When gaseous SbCl3(OMe2)⁺ (doublet, cation of: trichloro(dimethyl ether)antimony) is calculated with ωB97X-D3(BJ), the largest Cl-Sb-O angle is 156 degrees.